SrCoO3H [P1] was studied in a learned potential, which relaxed it where DFT didn't, where its volume after relaxation with a machine-learning potential only equals 10.41 Å3/atom, its formation energy after relaxation with a machine-learned potential only equals -1.843 eV atom⁻¹ and its E_hull (ML potential only, no DFT relaxation) equals 141 meV atom⁻¹.

NdMg5Ru4 [P4/m] was studied in the learned potential PET-OMat, at its own relaxed structure and not DFT's, where its volume after relaxation with a machine-learning potential only equals 17.52 Å3/atom, its formation energy after relaxation with a machine-learned potential only equals 0.105 eV atom⁻¹ and its E_hull (ML potential only, no DFT relaxation) equals 194 meV atom⁻¹.

CrLi4O5 [F-43m] was studied in the learned potential PET-OMATPES, at its own relaxed structure and not DFT's, where its volume after relaxation with a machine-learning potential only equals 12.74 Å3/atom, its formation energy after relaxation with a machine-learned potential only equals -2.077 eV atom⁻¹ and its E_hull (ML potential only, no DFT relaxation) equals 40 meV atom⁻¹.

Hf2CS2 [R-3m] was studied in the learned potential PET-MAD, at its own relaxed structure and not DFT's, where its volume after relaxation with a machine-learning potential only equals 18.85 Å3/atom, its formation energy after relaxation with a machine-learned potential only equals -1.443 eV atom⁻¹ and its E_hull (ML potential only, no DFT relaxation) equals 77 meV atom⁻¹.

Cs5AuSn4 [P-1] was studied in a learned potential, which relaxed it where DFT didn't, where its volume after relaxation with a machine-learning potential only equals 46.76 Å3/atom, its formation energy after relaxation with a machine-learned potential only equals -0.310 eV atom⁻¹ and its E_hull (ML potential only, no DFT relaxation) equals 38 meV atom⁻¹.

Mn2Cs3F9 [C2] was studied in a learned potential, which relaxed it where DFT didn't, where its volume after relaxation with a machine-learning potential only equals 18.51 Å3/atom, its formation energy after relaxation with a machine-learned potential only equals -2.907 eV atom⁻¹ and its E_hull (ML potential only, no DFT relaxation) equals 58 meV atom⁻¹.

Within the learned potential PET-OMATPES, at its own relaxed structure and not DFT's, FePb2BrF6 [P321] is found to have a volume after relaxation with a machine-learning potential only of 19.74 Å3/atom, a formation energy after relaxation with a machine-learned potential only of -2.173 eV atom⁻¹ and an E_hull (ML potential only, no DFT relaxation) of 188 meV atom⁻¹.

CoW4B2P [I4/mcm] was studied in a learned potential, which relaxed it where DFT didn't, where its volume after relaxation with a machine-learning potential only equals 11.69 Å3/atom, its formation energy after relaxation with a machine-learned potential only equals -0.264 eV atom⁻¹ and its E_hull (ML potential only, no DFT relaxation) equals 99 meV atom⁻¹.

ReBaO4 [I4_1/a] was studied in a learned potential, which relaxed it where DFT didn't, where its volume after relaxation with a machine-learning potential only equals 16.66 Å3/atom, its formation energy after relaxation with a machine-learned potential only equals -2.266 eV atom⁻¹ and its E_hull (ML potential only, no DFT relaxation) equals 50 meV atom⁻¹.

CdCu2SrC4N4 [Pm] was studied in a learned potential, which relaxed it where DFT didn't, where its volume after relaxation with a machine-learning potential only equals 17.86 Å3/atom, its formation energy after relaxation with a machine-learned potential only equals 0.035 eV atom⁻¹ and its E_hull (ML potential only, no DFT relaxation) equals 349 meV atom⁻¹.

Within a learned potential, which relaxed it where DFT didn't, Rb2O3H4 [Pm] is found to have a volume after relaxation with a machine-learning potential only of 13.02 Å3/atom, a formation energy after relaxation with a machine-learned potential only of -1.359 eV atom⁻¹ and an E_hull (ML potential only, no DFT relaxation) of 39 meV atom⁻¹.

Within a learned potential, which relaxed it where DFT didn't, CdBaAs [Cmcm] is found to have a volume after relaxation with a machine-learning potential only of 32.32 Å3/atom, a formation energy after relaxation with a machine-learned potential only of -0.685 eV atom⁻¹ and an E_hull (ML potential only, no DFT relaxation) of 250 meV atom⁻¹.

TlI3 [Pnma] was studied in a learned potential, which relaxed it where DFT didn't, where its volume after relaxation with a machine-learning potential only equals 42.91 Å3/atom, its formation energy after relaxation with a machine-learned potential only equals -0.276 eV atom⁻¹ and its E_hull (ML potential only, no DFT relaxation) equals 58 meV atom⁻¹.

Ni2VNbB2 [Pmn2_1] was studied in the learned potential PET-OMATPES, at its own relaxed structure and not DFT's, where its volume after relaxation with a machine-learning potential only equals 10.27 Å3/atom, its formation energy after relaxation with a machine-learned potential only equals -0.543 eV atom⁻¹ and its E_hull (ML potential only, no DFT relaxation) equals 67 meV atom⁻¹.

Co3Ta7B6P2 [P6/mmm] was studied in a learned potential, which relaxed it where DFT didn't, where its volume after relaxation with a machine-learning potential only equals 11.34 Å3/atom, its formation energy after relaxation with a machine-learned potential only equals -0.716 eV atom⁻¹ and its E_hull (ML potential only, no DFT relaxation) equals 98 meV atom⁻¹.

Within a learned potential, which relaxed it where DFT didn't, Cr3GeC [R-3c] is found to have a volume after relaxation with a machine-learning potential only of 11.57 Å3/atom, a formation energy after relaxation with a machine-learned potential only of 0.028 eV atom⁻¹ and an E_hull (ML potential only, no DFT relaxation) of 127 meV atom⁻¹.

Within a learned potential, which relaxed it where DFT didn't, CrBaSe3 [P2_1/c] is found to have a volume after relaxation with a machine-learning potential only of 27.07 Å3/atom, a formation energy after relaxation with a machine-learned potential only of -1.292 eV atom⁻¹ and an E_hull (ML potential only, no DFT relaxation) of 36 meV atom⁻¹.

Al2CaO4 [P2/c] was studied in the learned potential PET-MAD, at its own relaxed structure and not DFT's, where its volume after relaxation with a machine-learning potential only equals 10.85 Å3/atom, its formation energy after relaxation with a machine-learned potential only equals -3.291 eV atom⁻¹ and its E_hull (ML potential only, no DFT relaxation) equals 30 meV atom⁻¹.

Within a learned potential, which relaxed it where DFT didn't, HgBaGeTe4 [I-4] is found to have a volume after relaxation with a machine-learning potential only of 35.05 Å3/atom, a formation energy after relaxation with a machine-learned potential only of -0.679 eV atom⁻¹ and an E_hull (ML potential only, no DFT relaxation) of 36 meV atom⁻¹.

BiEu2Li3 [R-3m] was studied in the learned potential PET-OMATPES, at its own relaxed structure and not DFT's, where its volume after relaxation with a machine-learning potential only equals 26.98 Å3/atom, its formation energy after relaxation with a machine-learned potential only equals -0.390 eV atom⁻¹ and its E_hull (ML potential only, no DFT relaxation) equals 108 meV atom⁻¹.

Within a learned potential, which relaxed it where DFT didn't, Ga6Co2SrLi3 [P6/mmm] is found to have a volume after relaxation with a machine-learning potential only of 15.59 Å3/atom, a formation energy after relaxation with a machine-learned potential only of -0.259 eV atom⁻¹ and an E_hull (ML potential only, no DFT relaxation) of 122 meV atom⁻¹.

Within a learned potential, which relaxed it where DFT didn't, V9Si4B [Fmmm] is found to have a volume after relaxation with a machine-learning potential only of 12.69 Å3/atom, a formation energy after relaxation with a machine-learned potential only of -0.502 eV atom⁻¹ and an E_hull (ML potential only, no DFT relaxation) of 78 meV atom⁻¹.

AuYTe2 [C2/m] was studied in a learned potential, which relaxed it where DFT didn't, where its volume after relaxation with a machine-learning potential only equals 29.58 Å3/atom, its formation energy after relaxation with a machine-learned potential only equals -0.923 eV atom⁻¹ and its E_hull (ML potential only, no DFT relaxation) equals 138 meV atom⁻¹.

Within the learned potential PET-MAD, at its own relaxed structure and not DFT's, Pd7Cs3P5 [P-6] is found to have a volume after relaxation with a machine-learning potential only of 27.77 Å3/atom, a formation energy after relaxation with a machine-learned potential only of -0.500 eV atom⁻¹ and an E_hull (ML potential only, no DFT relaxation) of 95 meV atom⁻¹.

Ta4NiC3S2 [R-3m] was studied in a learned potential, which relaxed it where DFT didn't, where its volume after relaxation with a machine-learning potential only equals 12.74 Å3/atom, its formation energy after relaxation with a machine-learned potential only equals -0.767 eV atom⁻¹ and its E_hull (ML potential only, no DFT relaxation) equals 69 meV atom⁻¹.

Within the learned potential PET-MAD, at its own relaxed structure and not DFT's, Ge2AsN2 [Cmc21] is found to have a volume after relaxation with a machine-learning potential only of 15.72 Å3/atom, a formation energy after relaxation with a machine-learned potential only of 0.018 eV atom⁻¹ and an E_hull (ML potential only, no DFT relaxation) of 141 meV atom⁻¹.

ordered K0.5Li1.5CoIn3 [P6/mmm] was studied in a learned potential, which relaxed it where DFT didn't, where its volume after relaxation with a machine-learning potential only equals 19.42 Å3/atom, its formation energy after relaxation with a machine-learned potential only equals -0.129 eV atom⁻¹ and its E_hull (ML potential only, no DFT relaxation) equals 92 meV atom⁻¹.

Within the learned potential PET-MAD, at its own relaxed structure and not DFT's, Rb2Y9Se9 [I4/mmm] is found to have a volume after relaxation with a machine-learning potential only of 28.44 Å3/atom, a formation energy after relaxation with a machine-learned potential only of -1.781 eV atom⁻¹ and an E_hull (ML potential only, no DFT relaxation) of 68 meV atom⁻¹.

Within a learned potential, which relaxed it where DFT didn't, Fe2MgAs2 [P-3m1] is found to have a volume after relaxation with a machine-learning potential only of 17.29 Å3/atom, a formation energy after relaxation with a machine-learned potential only of -0.195 eV atom⁻¹ and an E_hull (ML potential only, no DFT relaxation) of 181 meV atom⁻¹.

Within a learned potential, which relaxed it where DFT didn't, VAgLiO4 [I2_12_12_1] is found to have a volume after relaxation with a machine-learning potential only of 11.40 Å3/atom, a formation energy after relaxation with a machine-learned potential only of -1.696 eV atom⁻¹ and an E_hull (ML potential only, no DFT relaxation) of 108 meV atom⁻¹.

MnBe2F6 [I-42m] was studied in the learned potential PET-OMATPES, at its own relaxed structure and not DFT's, where its volume after relaxation with a machine-learning potential only equals 21.14 Å3/atom, its formation energy after relaxation with a machine-learned potential only equals -3.221 eV atom⁻¹ and its E_hull (ML potential only, no DFT relaxation) equals 96 meV atom⁻¹.

Within a learned potential, which relaxed it where DFT didn't, RbNa3Pt2C4 [P21/m] is found to have a volume after relaxation with a machine-learning potential only of 19.73 Å3/atom, a formation energy after relaxation with a machine-learned potential only of -0.032 eV atom⁻¹ and an E_hull (ML potential only, no DFT relaxation) of 63 meV atom⁻¹.